Relaxed structures from a DFT study of Sb substituting for Si at the coincidence interface of tetragonal MoSi2(110) with TiN(001)

They can include metastable forms and reference structures, such as a clean host or a free molecule. Learned potentials proposed many of the starting structures, and made any amorphous part.

A periodic cell (Mo36N48SbSi71Ti48), relaxed in r2SCAN with the first 42 atoms held:
204
Lattice="9.0347 0 0 -2.2909 11.755 0 0 0 22.8702" pbc="T T T"
N 0.234 2.967 19.016
N 0.354 5.9 19.038
N 3.402 5.889 19.049
N 6.381 5.885 19.012
N 0.542 8.801 19.038
N 3.549 8.817 19.012
N 6.528 8.812 19.049
N 0.661 11.735 19.016
Ti 1.741 4.432 19.087
Ti 7.868 4.49 19.138
Ti 1.939 7.335 19.089
Ti -1.043 7.367 19.089
Ti 2.062 10.212 19.138
Ti -0.845 10.27 19.087
N 3.169 2.986 19.243
N 6.285 2.974 19.232
Ti 4.832 4.366 19.161
Ti 5.098 10.336 19.161
N -2.274 11.716 19.243
N 3.646 11.728 19.232
Ti 4.453 1.367 19.298
Ti 7.768 1.58 19.298
Ti 4.965 7.351 19.362
Ti 1.593 1.473 19.489
Mo 2.753 3.388 21.63
Mo -1.858 11.313 21.63
Si 2.808 0.728 21.701
Si 0.378 2.219 21.701
Mo 7.155 3.436 21.716
Si 0.463 4.779 21.66
Si 2.681 6.054 21.713
Si 7.207 6.079 21.724
Si 2.723 8.623 21.724
Si 7.25 8.648 21.713
Si 0.433 9.923 21.66
Mo 2.775 11.266 21.716
Si 7.232 0.849 21.844
Si 4.989 2.098 21.844
Si 4.942 4.861 21.774
Si 4.988 9.841 21.774
Mo 0.448 7.351 21.876
Mo 4.965 7.351 21.97
Si 6.098 0.144 1.117
Si 1.574 0.164 1.058
Mo 3.832 1.461 1.091
Mo 8.375 1.489 1.092
Si 1.598 2.786 1.059
Si 6.109 2.806 1.117
Si -0.699 4.099 1.07
Si 3.808 4.075 1.068
Mo 1.569 5.364 1.125
Si -0.683 6.701 1.115
Si 1.563 8.003 1.117
Mo -0.689 9.341 1.125
Si 1.581 10.606 1.069
Si 6.108 10.63 1.068
Mo 6.094 5.364 1.156
Si 3.812 6.702 1.161
Si 6.104 8.002 1.163
Mo 3.822 9.339 1.155
Si 2.717 0.824 3.361
Si 7.244 0.834 3.363
Si 0.442 2.128 3.363
Si 4.95 2.119 3.363
Mo 2.702 3.426 3.36
Mo 7.227 3.425 3.369
Si 0.449 4.744 3.361
Si 4.963 4.747 3.366
Si 2.676 6.035 3.381
Si 7.201 6.042 3.381
Mo 0.433 7.353 3.387
Mo 4.951 7.353 3.398
Si 2.701 8.664 3.377
Si 7.225 8.671 3.381
Si 0.418 9.963 3.36
Si 4.94 9.96 3.366
Mo -1.834 11.281 3.36
Mo 2.676 11.282 3.366
Si 1.569 0.171 5.613
Si 6.087 0.164 5.607
Mo 3.824 1.482 5.619
Mo 8.357 1.474 5.622
Si 1.578 2.785 5.617
Si 6.096 2.791 5.61
Si -0.703 4.085 5.617
Si 3.807 4.077 5.618
Mo 1.559 5.388 5.643
Mo 6.081 5.388 5.633
Si -0.691 6.706 5.642
Si 3.824 6.705 5.647
Si 1.541 7.999 5.633
Si 6.06 8 5.644
Mo -0.707 9.32 5.642
Mo 3.808 9.319 5.628
Si 1.557 10.624 5.612
Si 6.082 10.633 5.618
Mo 2.659 11.308 7.845
Si 2.716 0.824 7.902
Si 7.238 0.843 7.865
Si 0.421 2.135 7.907
Si 4.931 2.114 7.863
Mo 2.683 3.406 7.901
Mo 7.221 3.407 7.86
Si 0.441 4.74 7.904
Si 4.941 4.755 7.868
Si 2.654 6.026 7.926
Si 7.186 6.042 7.91
Mo 4.918 7.346 7.881
Mo 0.414 7.353 7.905
Si 2.665 8.664 7.883
Si 7.232 8.688 7.912
Si 4.93 9.949 7.86
Si 0.405 9.972 7.901
Mo -1.838 11.307 7.895
Si 6.096 0.123 10.004
Si 6.052 2.817 10.005
Mo 6.063 5.324 10.021
Mo 3.75 9.354 9.981
Si -0.768 4.115 10.107
Si 3.828 4.06 10.095
Si 1.587 10.6 10.083
Si 6.035 10.723 10.069
Si 1.534 0.242 10.165
Mo 3.891 1.448 10.187
Mo 8.28 1.519 10.205
Si 1.615 2.716 10.16
Mo 1.544 5.306 10.169
Si -0.596 6.642 10.194
Si 3.669 6.735 10.156
Si 1.511 8.032 10.214
Mo -0.674 9.428 10.175
Sb 6.051 7.973 10.403
Ti 0.285 3.015 12.469
Ti 0.627 11.696 12.473
Ti 0.058 0.014 12.608
N 4.539 1.425 12.593
N 7.703 1.519 12.594
Ti 3.144 2.929 12.623
Ti 6.374 3.066 12.631
N 1.8 4.498 12.718
Ti 3.426 5.84 12.651
Ti 3.536 8.718 12.731
N -0.874 10.216 12.747
Ti 3.598 11.634 12.656
N 1.602 1.478 12.829
N 4.811 4.379 12.824
N 7.863 4.453 12.809
Ti 0.366 5.911 12.836
Ti 6.437 5.968 12.796
Ti 0.567 8.807 12.848
N 2.1 10.259 12.81
N 5.179 10.319 12.832
N 4.961 7.338 12.922
N -1.052 7.357 12.876
N 1.999 7.359 12.852
Ti 6.617 8.878 12.904
N 0.008 0.017 14.841
N 3.009 0.016 14.831
N 6.024 0.028 14.834
Ti 1.6 1.486 14.806
Ti 4.608 1.473 14.801
Ti 7.629 1.472 14.81
N 0.202 2.941 14.829
N 3.202 2.937 14.829
N 6.216 2.923 14.835
Ti 1.808 4.409 14.889
Ti 4.812 4.387 14.857
Ti 7.798 4.373 14.873
N 0.38 5.88 14.87
N 3.388 5.862 14.855
N 6.395 5.869 14.866
Ti -1.045 7.343 14.936
Ti 4.958 7.339 14.893
Ti 1.992 7.355 14.914
N 0.55 8.827 14.876
N 3.56 8.838 14.857
N 6.564 8.838 14.913
Ti -0.855 10.335 14.926
Ti 2.162 10.321 14.866
Ti 5.121 10.32 14.884
Ti 0.004 0.032 17.02
Ti 3.014 0.049 17.017
Ti 6.015 0.033 17.02
N 1.599 1.477 17.009
N 4.608 1.479 17.049
N 7.624 1.471 17.048
Ti 0.177 2.901 17.014
Ti 3.199 2.924 17.012
Ti 6.216 2.917 17.03
N 1.794 4.404 17.006
N 4.796 4.388 17.046
N 7.814 4.4 17.027
Ti 0.375 5.874 16.965
Ti 3.421 5.889 17.028
Ti 6.367 5.881 17.005
N 1.966 7.343 17.019
N 4.966 7.348 17.038
N -1.054 7.358 17.031
Ti 0.543 8.834 16.969
Ti 3.567 8.809 17.012
Ti 6.523 8.815 17.011
N -0.883 10.302 17.018
N 2.129 10.305 17.027
N 5.141 10.317 17.055

A periodic cell (Mo36N48SbSi71Ti48), relaxed in r2SCAN with the first 42 atoms held:
204
Lattice="9.0347 0 0 -2.2909 11.755 0 0 0 22.8702" pbc="T T T"
N 0.234 2.967 19.016
N 0.354 5.9 19.038
N 3.402 5.889 19.049
N 6.381 5.885 19.012
N 0.542 8.801 19.038
N 3.549 8.817 19.012
N 6.528 8.812 19.049
N 0.661 11.735 19.016
Ti 1.741 4.432 19.087
Ti 7.868 4.49 19.138
Ti 1.939 7.335 19.089
Ti -1.043 7.367 19.089
Ti 2.062 10.212 19.138
Ti -0.845 10.27 19.087
N 3.169 2.986 19.243
N 6.285 2.974 19.232
Ti 4.832 4.366 19.161
Ti 5.098 10.336 19.161
N -2.274 11.716 19.243
N 3.646 11.728 19.232
Ti 4.453 1.367 19.298
Ti 7.768 1.58 19.298
Ti 4.965 7.351 19.362
Ti 1.593 1.473 19.489
Mo 2.753 3.388 21.63
Mo -1.858 11.313 21.63
Si 2.808 0.728 21.701
Si 0.378 2.219 21.701
Mo 7.155 3.436 21.716
Si 0.463 4.779 21.66
Si 2.681 6.054 21.713
Si 7.207 6.079 21.724
Si 2.723 8.623 21.724
Si 7.25 8.648 21.713
Si 0.433 9.923 21.66
Mo 2.775 11.266 21.716
Si 7.232 0.849 21.844
Si 4.989 2.098 21.844
Si 4.942 4.861 21.774
Si 4.988 9.841 21.774
Mo 0.448 7.351 21.876
Mo 4.965 7.351 21.97
Si 6.106 0.141 1.118
Si 1.582 0.161 1.059
Mo 3.84 1.458 1.093
Mo 8.383 1.486 1.093
Si 1.606 2.784 1.059
Si 6.118 2.803 1.118
Si -0.691 4.096 1.071
Si 3.816 4.072 1.068
Mo 1.578 5.361 1.127
Si -0.673 6.699 1.117
Si 1.572 8.001 1.117
Mo -0.68 9.338 1.127
Si 1.589 10.603 1.071
Si 6.117 10.627 1.069
Mo 6.103 5.362 1.157
Si 3.82 6.7 1.164
Si 6.113 7.999 1.163
Mo 3.83 9.337 1.157
Si 2.733 0.819 3.364
Si 7.26 0.829 3.364
Si 0.459 2.123 3.364
Si 4.966 2.113 3.364
Mo 2.718 3.421 3.363
Mo 7.243 3.42 3.371
Si 0.467 4.74 3.367
Si 4.978 4.742 3.365
Si 2.693 6.03 3.384
Si 7.218 6.038 3.381
Mo 0.45 7.348 3.391
Mo 4.968 7.348 3.401
Si 2.717 8.659 3.381
Si 7.242 8.666 3.385
Si 0.433 9.956 3.366
Si 4.957 9.955 3.366
Mo -1.818 11.276 3.363
Mo 2.692 11.277 3.37
Si 1.592 0.16 5.62
Si 6.11 0.157 5.609
Mo 3.848 1.472 5.624
Mo 8.38 1.467 5.625
Si 1.603 2.778 5.619
Si 6.118 2.781 5.607
Si -0.676 4.078 5.62
Si 3.829 4.07 5.619
Mo 6.105 5.38 5.633
Si -0.661 6.703 5.644
Si 3.849 6.7 5.649
Si 1.567 7.993 5.644
Mo 3.833 9.314 5.63
Si 1.58 10.616 5.617
Si 6.11 10.624 5.619
Mo 1.585 5.382 5.652
Si 6.088 7.996 5.652
Mo -0.682 9.312 5.652
Si 2.747 0.814 7.905
Si 7.268 0.829 7.866
Si 0.452 2.121 7.904
Si 4.962 2.103 7.867
Mo 2.715 3.396 7.9
Mo 7.25 3.397 7.859
Si 0.485 4.74 7.924
Si 4.967 4.747 7.856
Si 7.207 6.027 7.878
Mo 0.465 7.356 7.912
Mo 4.969 7.35 7.89
Si 2.717 8.659 7.882
Si 4.969 9.945 7.853
Si 0.429 9.962 7.914
Mo -1.808 11.292 7.905
Mo 2.689 11.296 7.857
Si 2.699 6.023 7.963
Si 7.247 8.668 7.968
Si 6.148 0.105 10.007
Si 6.079 2.818 10.011
Mo 6.072 5.345 10.005
Mo 3.831 9.338 9.992
Si -0.733 4.012 10.081
Si 3.876 4.057 10.082
Si 1.635 10.607 10.105
Si 6.077 10.627 10.086
Si 1.551 0.246 10.159
Mo 3.927 1.441 10.204
Mo 8.311 1.468 10.189
Si 1.655 2.697 10.156
Mo 1.644 5.25 10.215
Si 3.83 6.727 10.208
Si 5.982 8.007 10.211
Si 1.668 8.087 10.181
Mo -0.67 9.441 10.209
Sb -0.658 6.721 10.417
Ti 0.274 3.007 12.449
Ti 0.619 11.695 12.465
Ti 0.051 0.013 12.623
N 4.525 1.426 12.592
N 7.695 1.523 12.595
Ti 3.132 2.943 12.605
Ti 6.362 3.067 12.64
Ti 3.568 11.633 12.63
N 1.786 4.501 12.717
Ti 3.405 5.867 12.745
Ti 6.525 8.845 12.738
N -0.891 10.201 12.701
N 1.591 1.476 12.821
N 4.79 4.384 12.819
N 7.856 4.449 12.824
Ti 6.385 5.96 12.801
Ti 3.515 8.727 12.751
Ti 0.561 8.812 12.848
N 2.077 10.253 12.806
N 5.144 10.326 12.828
Ti 0.366 5.885 12.912
N -1.1 7.356 12.908
N 1.967 7.351 12.856
N 4.961 7.353 12.891
N 2.994 0.01 14.827
N 6.013 0.027 14.831
N 9.03 0.013 14.827
Ti 1.593 1.476 14.801
Ti 4.603 1.478 14.798
Ti 7.616 1.468 14.806
N 0.193 2.937 14.835
N 3.192 2.934 14.828
N 6.205 2.921 14.836
Ti 1.792 4.393 14.908
Ti 4.803 4.38 14.869
Ti 7.781 4.37 14.876
N 0.364 5.878 14.907
N 3.379 5.866 14.863
N 6.377 5.866 14.866
Ti -1.075 7.349 14.926
Ti 1.971 7.359 14.923
Ti 4.96 7.356 14.891
N 0.533 8.826 14.874
N 3.547 8.838 14.853
N 6.546 8.839 14.864
Ti -0.893 10.307 14.899
Ti 2.147 10.327 14.866
Ti 5.121 10.321 14.863
Ti -0.003 0.027 17.009
Ti 3.009 0.046 17.014
Ti 6.009 0.031 17.029
N 1.594 1.474 17.006
N 4.601 1.477 17.045
N 7.618 1.469 17.048
Ti 0.173 2.897 17.017
Ti 3.191 2.92 17.015
Ti 6.21 2.914 17.029
N 1.789 4.402 17.01
N 4.791 4.386 17.048
N 7.807 4.397 17.031
Ti 0.368 5.872 16.969
Ti 3.417 5.892 17.018
Ti 6.361 5.886 17.006
N 1.96 7.346 17.024
N -1.064 7.361 17.028
N 4.965 7.352 17.036
Ti 0.532 8.835 16.966
Ti 3.566 8.815 17.005
Ti 6.513 8.815 17.021
N -0.893 10.299 17.006
N 2.122 10.305 17.024
N 5.137 10.315 17.046

A periodic cell (Mo36N48SbSi71Ti48), relaxed in r2SCAN with the first 42 atoms held:
204
Lattice="9.0347 0 0 -2.2909 11.755 0 0 0 22.8702" pbc="T T T"
N 0.234 2.967 19.016
N 0.354 5.9 19.038
N 3.402 5.889 19.049
N 6.381 5.885 19.012
N 0.542 8.801 19.038
N 3.549 8.817 19.012
N 6.528 8.812 19.049
N 0.661 11.735 19.016
Ti 1.741 4.432 19.087
Ti 7.868 4.49 19.138
Ti 1.939 7.335 19.089
Ti -1.043 7.367 19.089
Ti 2.062 10.212 19.138
Ti -0.845 10.27 19.087
N 3.169 2.986 19.243
N 6.285 2.974 19.232
Ti 4.832 4.366 19.161
Ti 5.098 10.336 19.161
N -2.274 11.716 19.243
N 3.646 11.728 19.232
Ti 4.453 1.367 19.298
Ti 7.768 1.58 19.298
Ti 4.965 7.351 19.362
Ti 1.593 1.473 19.489
Mo 2.753 3.388 21.63
Mo -1.858 11.313 21.63
Si 2.808 0.728 21.701
Si 0.378 2.219 21.701
Mo 7.155 3.436 21.716
Si 0.463 4.779 21.66
Si 2.681 6.054 21.713
Si 7.207 6.079 21.724
Si 2.723 8.623 21.724
Si 7.25 8.648 21.713
Si 0.433 9.923 21.66
Mo 2.775 11.266 21.716
Si 7.232 0.849 21.844
Si 4.989 2.098 21.844
Si 4.942 4.861 21.774
Si 4.988 9.841 21.774
Mo 0.448 7.351 21.876
Mo 4.965 7.351 21.97
Si 1.572 0.179 1.058
Si 6.095 0.16 1.117
Mo 3.829 1.476 1.09
Mo 8.372 1.505 1.089
Si 1.595 2.801 1.059
Si 6.106 2.82 1.117
Si -0.701 4.113 1.07
Si 3.806 4.09 1.069
Mo 1.567 5.379 1.123
Si -0.685 6.717 1.115
Si 1.561 8.02 1.115
Mo -0.691 9.357 1.12
Si 1.578 10.621 1.07
Si 6.105 10.645 1.067
Mo 6.092 5.379 1.153
Si 3.809 6.717 1.161
Si 6.102 8.018 1.161
Mo 3.819 9.355 1.151
Si 2.712 0.853 3.363
Si 7.238 0.862 3.361
Si 4.945 2.147 3.365
Si 0.438 2.157 3.362
Mo 2.698 3.453 3.358
Mo 7.222 3.452 3.364
Si 0.446 4.773 3.359
Si 4.958 4.775 3.364
Si 2.674 6.065 3.378
Si 7.198 6.073 3.373
Mo 0.431 7.383 3.379
Mo 4.948 7.383 3.392
Si 2.697 8.693 3.376
Si 7.221 8.702 3.378
Si 0.413 9.992 3.361
Si 4.936 9.989 3.364
Mo -1.839 11.312 3.354
Mo 2.671 11.311 3.364
Si 1.563 0.21 5.615
Si 6.079 0.204 5.607
Mo 3.819 1.522 5.622
Mo 8.349 1.513 5.618
Si 1.57 2.828 5.622
Si 6.086 2.83 5.613
Si -0.709 4.128 5.606
Si 3.798 4.12 5.617
Mo 1.555 5.431 5.631
Mo 6.077 5.433 5.619
Si -0.695 6.755 5.629
Si 3.821 6.751 5.642
Si 1.535 8.045 5.635
Si 6.059 8.046 5.642
Mo -0.717 9.37 5.631
Mo 3.804 9.363 5.622
Si 1.551 10.665 5.613
Si 6.078 10.673 5.613
Mo 7.204 3.458 7.847
Si 4.95 4.83 7.835
Si 2.713 0.871 7.914
Si 7.231 0.891 7.861
Si 0.407 2.183 7.891
Si 4.918 2.163 7.882
Mo 2.664 3.455 7.89
Si 0.416 4.809 7.882
Si 2.65 6.108 7.925
Si 7.196 6.111 7.883
Mo 0.401 7.441 7.869
Mo 4.931 7.417 7.88
Si 2.672 8.719 7.889
Si 7.206 8.731 7.948
Si 0.388 10.019 7.897
Si 4.931 10.004 7.852
Mo -1.842 11.349 7.901
Mo 2.654 11.346 7.852
Si 6.11 0.165 9.999
Si 6.122 2.854 10.014
Mo 6.098 5.46 9.996
Mo 3.804 9.41 9.997
Si 1.484 2.788 10.141
Si -0.764 4.228 10.107
Mo 1.428 5.495 10.053
Si 1.599 10.608 10.075
Si 6.039 10.683 10.075
Si 1.532 0.294 10.154
Mo 3.904 1.421 10.208
Mo 8.279 1.534 10.204
Si -0.725 6.793 10.216
Si 3.737 6.944 10.207
Si 6.073 8.016 10.189
Si 1.485 8.067 10.181
Mo -0.724 9.464 10.213
Sb 3.775 4.159 10.323
Ti 0.616 11.67 12.435
Ti 0.293 3 12.457
Ti 0.067 0.007 12.6
N 4.529 1.395 12.616
N 7.713 1.508 12.601
Ti 3.411 5.808 12.59
Ti 3.561 11.609 12.632
Ti 6.388 3.041 12.668
Ti 6.436 5.949 12.725
Ti 3.518 8.678 12.708
Ti 6.544 8.84 12.721
N -0.883 10.172 12.674
Ti 3.155 2.869 12.82
N 7.869 4.418 12.821
Ti 0.41 5.861 12.812
N -1.06 7.304 12.839
N 1.992 7.31 12.841
Ti 0.557 8.772 12.829
N 2.082 10.23 12.801
N 5.155 10.299 12.813
N 1.6 1.447 12.857
N 4.837 4.344 12.911
N 1.815 4.401 12.904
N 4.975 7.323 12.889
Ti 1.576 1.435 14.841
Ti 4.614 1.433 14.839
Ti 7.631 1.448 14.824
N 3.556 8.812 14.843
N 6.561 8.818 14.842
Ti 5.125 10.294 14.846
N 0.709 11.737 14.844
N 6.742 11.741 14.827
N 3.732 11.753 14.832
N 0.195 2.915 14.864
N 3.205 2.908 14.895
N 6.22 2.902 14.853
Ti 1.789 4.385 14.911
Ti 4.83 4.394 14.879
Ti 7.809 4.37 14.886
N 3.392 5.848 14.876
N 0.378 5.864 14.869
N 6.397 5.853 14.857
Ti -1.066 7.323 14.906
Ti 1.988 7.322 14.911
Ti 4.979 7.335 14.866
N 0.541 8.799 14.856
Ti -0.885 10.287 14.89
Ti 2.15 10.296 14.857
Ti -0.003 0.014 17.013
Ti 3.015 0.031 17.017
Ti 6.015 0.014 17.024
N 1.595 1.46 17.023
Ti 0.17 2.884 17.027
Ti 3.193 2.908 17.01
Ti 6.219 2.907 17.043
N 1.795 4.396 17.037
N 7.811 4.391 17.035
Ti 0.37 5.867 16.971
Ti 3.429 5.891 17.04
Ti 6.373 5.884 17.012
N 1.965 7.337 17.017
N 4.969 7.343 17.025
N -1.056 7.351 17.014
Ti 0.537 8.82 16.955
Ti 3.568 8.801 17.007
Ti 6.521 8.801 17.012
N -0.888 10.285 17
N 2.126 10.289 17.021
N 5.141 10.301 17.041
N 4.608 1.464 17.061
N 7.622 1.456 17.052
N 4.801 4.383 17.062

A periodic cell (Mo36N48SbSi71Ti48), relaxed in r2SCAN with the first 42 atoms held:
204
Lattice="9.0347 0 0 -2.2909 11.755 0 0 0 22.8702" pbc="T T T"
N 0.234 2.967 19.016
N 0.354 5.9 19.038
N 3.402 5.889 19.049
N 6.381 5.885 19.012
N 0.542 8.801 19.038
N 3.549 8.817 19.012
N 6.528 8.812 19.049
N 0.661 11.735 19.016
Ti 1.741 4.432 19.087
Ti 7.868 4.49 19.138
Ti 1.939 7.335 19.089
Ti -1.043 7.367 19.089
Ti 2.062 10.212 19.138
Ti -0.845 10.27 19.087
N 3.169 2.986 19.243
N 6.285 2.974 19.232
Ti 4.832 4.366 19.161
Ti 5.098 10.336 19.161
N -2.274 11.716 19.243
N 3.646 11.728 19.232
Ti 4.453 1.367 19.298
Ti 7.768 1.58 19.298
Ti 4.965 7.351 19.362
Ti 1.593 1.473 19.489
Mo 2.753 3.388 21.63
Mo -1.858 11.313 21.63
Si 2.808 0.728 21.701
Si 0.378 2.219 21.701
Mo 7.155 3.436 21.716
Si 0.463 4.779 21.66
Si 2.681 6.054 21.713
Si 7.207 6.079 21.724
Si 2.723 8.623 21.724
Si 7.25 8.648 21.713
Si 0.433 9.923 21.66
Mo 2.775 11.266 21.716
Si 7.232 0.849 21.844
Si 4.989 2.098 21.844
Si 4.942 4.861 21.774
Si 4.988 9.841 21.774
Mo 0.448 7.351 21.876
Mo 4.965 7.351 21.97
Si 1.57 0.193 1.059
Si 6.094 0.174 1.119
Mo 3.827 1.489 1.091
Mo 8.37 1.518 1.09
Si 1.593 2.814 1.062
Si 6.104 2.833 1.119
Si -0.703 4.125 1.071
Si 3.804 4.102 1.071
Mo 1.565 5.391 1.123
Si -0.687 6.729 1.116
Si 1.559 8.033 1.114
Mo -0.692 9.37 1.119
Si 1.576 10.634 1.07
Si 6.104 10.659 1.068
Mo 6.091 5.391 1.153
Si 3.807 6.73 1.161
Si 6.101 8.032 1.16
Mo 3.818 9.369 1.15
Si 2.708 0.879 3.365
Si 7.236 0.889 3.367
Si 0.434 2.182 3.368
Si 4.942 2.172 3.368
Mo 2.694 3.477 3.36
Mo 7.218 3.476 3.368
Si 0.441 4.797 3.361
Si 4.956 4.799 3.367
Si 2.671 6.09 3.373
Si 7.194 6.096 3.377
Mo 0.427 7.407 3.378
Mo 4.946 7.409 3.388
Si 2.695 8.719 3.374
Si 7.219 8.727 3.377
Si 0.41 10.018 3.361
Si 4.934 10.015 3.362
Mo -1.842 11.338 3.355
Mo 2.669 11.337 3.364
Si 1.555 0.249 5.62
Si 6.075 0.241 5.61
Mo 3.812 1.556 5.623
Mo 8.347 1.55 5.63
Si 1.564 2.864 5.632
Si 6.082 2.868 5.624
Si -0.717 4.162 5.612
Si 3.795 4.157 5.621
Mo 1.551 5.47 5.625
Mo 6.07 5.468 5.622
Si -0.702 6.791 5.633
Si 3.821 6.787 5.631
Si 1.532 8.085 5.626
Si 6.058 8.082 5.637
Mo -0.721 9.408 5.631
Mo 3.8 9.402 5.616
Si 1.545 10.703 5.613
Si 6.074 10.711 5.616
Mo 7.183 3.502 7.849
Si 4.922 10.051 7.847
Si 2.699 0.926 7.912
Si 7.222 0.942 7.878
Si 0.402 2.235 7.94
Si 4.909 2.208 7.869
Mo 2.669 3.509 7.9
Si 0.436 4.868 7.858
Si 4.919 4.859 7.867
Si 7.18 6.149 7.895
Si 2.668 6.163 7.891
Mo 0.4 7.494 7.867
Mo 4.933 7.471 7.859
Si 2.67 8.766 7.881
Si 7.203 8.778 7.941
Si 0.383 10.073 7.901
Mo -1.849 11.395 7.911
Mo 2.643 11.389 7.855
Si 6.089 0.203 10.004
Si 5.953 2.945 10.012
Mo 5.99 5.526 9.998
Mo 1.548 5.563 10.012
Mo 3.797 9.443 9.995
Si 1.596 10.679 10.086
Si 6.029 10.71 10.066
Si 1.509 0.377 10.162
Mo 3.877 1.527 10.191
Mo 8.243 1.533 10.236
Si 1.686 2.87 10.234
Si 3.764 4.239 10.159
Si 3.762 6.906 10.167
Si -0.683 6.981 10.188
Si 1.543 8.131 10.175
Si 6.035 8.078 10.173
Mo -0.728 9.537 10.239
Sb -0.748 4.268 10.346
Ti 0.635 11.669 12.446
Ti 3.429 5.772 12.504
Ti -2.212 11.722 12.547
N 4.567 1.412 12.633
N 7.677 1.45 12.628
Ti 0.238 2.899 12.731
Ti 3.147 2.896 12.726
Ti 6.231 2.905 12.748
Ti 3.512 8.655 12.71
Ti 6.549 8.81 12.737
N -0.873 10.152 12.657
Ti 3.624 11.605 12.655
Ti 0.444 5.858 12.826
Ti 6.434 5.889 12.753
N -1.067 7.27 12.832
N 1.996 7.28 12.829
Ti 0.561 8.749 12.814
N 2.101 10.219 12.813
N 5.163 10.267 12.806
N 1.604 1.406 12.866
N 4.793 4.313 12.875
N 1.801 4.387 12.894
N 7.804 4.362 12.867
N 4.973 7.3 12.879
Ti 4.602 1.42 14.85
Ti 7.617 1.404 14.834
N 0.544 8.785 14.847
N 3.555 8.792 14.844
N 6.561 8.795 14.841
N 0.712 11.716 14.841
N 3.727 11.729 14.845
N 6.746 11.721 14.837
Ti 1.602 1.417 14.855
N 0.193 2.89 14.854
N 3.199 2.89 14.881
N 6.207 2.885 14.863
Ti 1.809 4.379 14.917
Ti 4.795 4.373 14.889
Ti 7.805 4.365 14.895
N 0.376 5.845 14.871
N 3.39 5.834 14.88
N 6.383 5.834 14.861
Ti -1.063 7.311 14.901
Ti 1.988 7.303 14.908
Ti 4.973 7.304 14.86
Ti -0.883 10.273 14.892
Ti 2.151 10.281 14.851
Ti 5.128 10.264 14.856
Ti 3.017 0.023 17.017
Ti 9.028 0.001 17.031
N 1.594 1.45 17.027
Ti 0.17 2.882 17.008
Ti 3.193 2.906 17.035
Ti 6.212 2.894 17.039
N 1.796 4.39 17.037
N 7.805 4.383 17.041
Ti 0.373 5.862 16.971
Ti 3.424 5.882 17.042
Ti 6.374 5.871 17.009
N -1.056 7.344 17.014
N 1.966 7.33 17.018
N 4.968 7.336 17.022
Ti 0.539 8.812 16.957
Ti 3.57 8.793 17.007
Ti 6.521 8.793 17.006
N -0.888 10.277 16.997
N 2.126 10.279 17.021
N 5.143 10.291 17.041
Ti 3.72 11.754 17.031
N 7.619 1.445 17.058
N 4.605 1.456 17.065
N 4.796 4.373 17.061
